First-principles data

When Nb1 O32 Pd23 Sr8 in Imm2 is calculated with r²SCAN, the net magnetization is 0.0 μB/atom.

We ran r²SCAN on Ti2Nb2C3N in R-3m and found that its net magnetization is 0.0 μB/atom.

When TmNiSb in F-43m is calculated with r²SCAN+rVV10 (remark: 4f moments left out), the net magnetization is 0.0 μB/atom.

When Ge1 Ni1 Zr2 in P2_1/m is calculated with r²SCAN, the net magnetization is 0.0 μB/atom.